{"formula": "YSi/Ga2AsSb(001) metal-semiconductor junction", "xc": "r²SCAN with HSE06 band edges", "remark": "this method failed a lab check: a barrier's change between two contacts on one III–V crystal; this method failed a lab check: a barrier's change between two nitrides or other such compounds on Si or Ge", "electron barrier height [eV]": -0.0981, "hole barrier height [eV]": 0.510}
{"formula": "Ru(0001)/LaInO3(100) (orthorhombic perovskite structure)", "xc": "r²SCAN+rVV10 with HSE06 band edges", "electron barrier height [eV]": 1.48}
{"formula": "Al2Zn3", "sg": "R-3m", "xc": "r2SCAN meta-GGA", "W_adh with Cu(001) (DFT, r²SCAN) [J/m²]": 2.51, "interfacial energy with Cu(001) (r2SCAN) [J/m²]": 0.05, "wetting ratio with the copper (001) surface calculated using the r²SCAN meta-GGA": 0.72}
{"formula": "W/GaSb(110) metal-semiconductor junction", "xc": "r2SCAN meta-GGA", "interface energy E_int [J/m²]": 1.66}
{"formula": "amorphous Nb0.8Er0.2O2.3 on GaN", "xc": "r²SCAN with hybrid band edges", "remark": "a learned potential made the glass; this method failed a lab check: barrier for electrons; 4f levels left out", "conduction band discontinuity (insulator relative to the semiconductor) [eV]": 1.03}
{"formula": "Pb(100) [Fm-3m]/HfZrO4(001) [P2_1] [ferroelectric hafnia (100)] Schottky contact", "xc": "r²SCAN+rVV10 with HSE06 band edges", "remark": "this method failed a lab check: a barrier's change between two metals on one substrate", "electron barrier height [eV]": 1.64, "hole barrier height [eV]": 4.08}
{"formula": "F-43m YNiSb(100) on P42/mnm FeF2(001)", "xc": "r²SCAN+rVV10", "separation work [J/m²]": 1.72, "shortest nearest-neighbour distance across the interface [angstrom]": 2.35, "interface dipole potential step ΔV [eV]": 0.323}
{"formula": "WSrN3", "sg": "P1", "xc": "r2SCAN meta-GGA", "driving force (−ΔE) for reaction with solid copper [eV per Cu atom]": 0.00, "first-stage gravimetric Cu uptake capacity [%]": 0.0}
{"formula": "NiAl(110)/NbN(001) (rock salt structure)", "xc": "r²SCAN+rVV10", "ideal work of separation (W_sep) [J/m²]": 2.07, "effective work of adhesion min(W_sep, 2γ_metal) [J/m²]": 2.07, "equilibrium contact angle [deg]": 88.1, "metal–substrate distance [angstrom]": 2.09}
{"formula": "Po(100) [Pm-3m] covered by YSi2(103) [I4_1/amd]", "xc": "r²SCAN+rVV10", "separation work [J/m²]": 0.803, "shortest nearest-neighbour distance across the interface [angstrom]": 2.62, "work function of the film minus that of the substrate [eV]": -0.279}
{"formula": "CdTe(110) [F-43m]/Ca2PI(10-14) [R-3m]", "xc": "r²SCAN+rVV10 with HSE06 band edges", "valence band offset Ev(film) − Ev(substrate) [eV]": 0.0946, "conduction band offset Ec(film) − Ec(substrate) [eV]": -0.939}
{"formula": "ScZn on amorphous HfO2", "xc": "r2SCAN meta-GGA", "remark": "a learned potential made the glass; this method failed a lab check: effective work function on HfO₂", "EWF [eV]": 3.37}
{"formula": "Pt6Cu5Ge", "sg": "Cmmm", "xc": "r²SCAN+rVV10", "interfacial adhesion work W_adh with α-alumina (0001) (DFT, r²SCAN+rVV10) [J/m²]": 1.56}
{"formula": "MoTe2(0001) [P6_3/mmc] covered by Li3Sb(111) [Fm-3m]", "xc": "r²SCAN+rVV10", "separation work [J/m²]": 0.389, "shortest nearest-neighbour distance across the interface [angstrom]": 2.75, "interface dipole potential step ΔV [eV]": -0.878}
{"formula": "BN(110) [F-43m] covered by CuAlS2(110) [I-42d]", "xc": "r²SCAN+rVV10", "separation work [J/m²]": 0.952, "shortest nearest-neighbour distance across the interface [angstrom]": 1.92, "interface dipole potential step ΔV [eV]": -0.191}
{"formula": "HfO2(100) [P4_2/nmc] covered by HfW2(100) [Fd-3m]", "xc": "r²SCAN+rVV10", "shortest nearest-neighbour distance across the interface [angstrom]": 2.01, "interface dipole potential step ΔV [eV]": 1.20}
{"formula": "CuAlSe2(101) [I-42d] covered by InGaAs2(100) [P-4m2] [zincblende (110)]", "xc": "r²SCAN+rVV10", "separation work [J/m²]": 0.737, "shortest nearest-neighbour distance across the interface [angstrom]": 2.46, "interface dipole potential step ΔV [eV]": -0.640}
{"formula": "ZnH4C4O4 (zinc succinate)", "sg": "C2/c", "xc": "r²SCAN+rVV10", "ΔEf [eV per atom]": -0.82}
{"formula": "1L MoS2/Fe(110) interface", "xc": "r²SCAN+rVV10 with HSE06 band edges", "remark": "this method failed a lab check: a barrier's change between two contacts, against spectra", "electron barrier height [eV]": 0.751, "hole barrier height [eV]": 1.33}
{"formula": "CoPt(001) [P4/mmm] covered by ScPd3(100) [Pm-3m]", "xc": "r²SCAN+rVV10", "separation work [J/m²]": 4.66, "shortest nearest-neighbour distance across the interface [angstrom]": 2.83, "work function of the film minus that of the substrate [eV]": -0.819}
{"formula": "P3121 Te(10-10) on I41/amd ScVO4(100)", "xc": "r²SCAN+rVV10 with HSE06 band edges", "valence band offset Ev(film) − Ev(substrate) [eV]": 3.39, "conduction band offset Ec(film) − Ec(substrate) [eV]": -0.338}
{"formula": "CuZrGeSi(113) surface", "sg": "P4/nmm", "xc": "r2SCAN meta-GGA", "vacuum work function [eV]": 4.07}
{"formula": "CdCl2/WSi2N4 heterobilayer", "xc": "HSE06 with r²SCAN's spin-orbit shift", "calculated bandgap of the bottom layer [eV]": 2.73, "calculated bandgap of the top layer [eV]": 5.39}
{"formula": "P63/mmc Ti2AlN(0001) on P-31c Ti6O(0001)", "xc": "r²SCAN+rVV10", "separation work [J/m²]": 4.88, "shortest nearest-neighbour distance across the interface [angstrom]": 2.93, "work function of the film minus that of the substrate [eV]": 0.216}
{"formula": "Ni2CaP2", "sg": "I4/mmm", "xc": "r2SCAN meta-GGA", "W_adh with Cu(111) (DFT, r²SCAN) [J/m²]": 1.62, "interfacial energy with Cu(111) (r2SCAN) [J/m²]": 0.92, "wetting ratio with the copper (111) surface calculated using the r²SCAN meta-GGA": 0.515}
{"formula": "ZnTe(110) [F-43m]/KSmS2(10-14) [R-3m]", "xc": "r²SCAN+rVV10 with HSE06 band edges", "remark": "4f levels left out", "valence band offset Ev(film) − Ev(substrate) [eV]": 1.14, "conduction band offset Ec(film) − Ec(substrate) [eV]": 0.0805}
{"formula": "CuZrSi2(102) surface", "sg": "P4/nmm", "xc": "r2SCAN meta-GGA", "vacuum work function [eV]": 4.38}
{"formula": "Mo3Ti electrode on a-SiO2", "xc": "r²SCAN with HSE06 band edges", "remark": "a learned potential made the glass; doubtful", "hole barrier height [eV]": 5.22}
{"formula": "Th(100) [Fm-3m]/SrO(100) [Fm-3m] Schottky contact", "xc": "r²SCAN+rVV10 with HSE06 band edges", "remark": "this method failed a lab check: a barrier's change between two metals on one substrate", "electron barrier height [eV]": 0.151, "hole barrier height [eV]": 4.62}
{"formula": "Im-3m Li(100) on P213 CoSi(110), fit 4", "xc": "r²SCAN+rVV10", "separation work [J/m²]": 2.26, "shortest nearest-neighbour distance across the interface [angstrom]": 2.39, "work function of the film minus that of the substrate [eV]": -2.04}
{"formula": "Er2O2Se(0001) [P-3m1] covered by NiMnSb(111) [F-43m]", "xc": "r²SCAN+rVV10", "shortest nearest-neighbour distance across the interface [angstrom]": 2.10, "interface dipole potential step ΔV [eV]": 0.341}
{"formula": "In0.5Al0.125Ga0.375As/In0.875Ga0.125P on InP(001)", "xc": "HSE06 + SOC", "conduction band offset Ec(second layer) − Ec(first layer) [eV]": 0.191, "valence band offset Ev(first layer) − Ev(second layer) [eV]": 0.330, "calculated bandgap of the first layer [eV]": 0.825, "calculated bandgap of the second layer [eV]": 1.35}